Calculated properties

formula, case, method, remark, "In 1s binding energy shift in the initial-state approximation, relative to the In mean in the pristine film [eV]", initial-state indium 1s core-electron binding energy minus that of the same atom without the defect [eV]
a-InGaZnO (In:Ga:Zn = 3:1:1), "In atom (bonded to 6 O; 3.77 Å from the defect) at an O vacancy (charge 0; the missing O was bonded to 4 In; nearest metals In at 1.8 Å, In at 2.1 Å, In at 2.4 Å, In at 2.6 Å and In at 3.8 Å)", DFT (r2SCAN), not checked against measurements; a learned potential made the glass; with the core hole its sign may differ, 0.25, 0.20
a-In-Zn-O (cation ratio In:Zn = 2:1), "In atom (bonded to 6 O; 2.78 Å from the defect) at interstitial H (charge +1; as a hydroxyl; nearest metals In at 2.5 Å, In at 2.6 Å, Zn at 2.7 Å, In at 2.8 Å and Zn at 2.9 Å)", DFT (r2SCAN), "not checked against measurements; a learned potential made the glass; without the cell's charged background, about 0.2 eV higher per unit of positive charge; with the core hole its sign may differ", 0.26, 0.17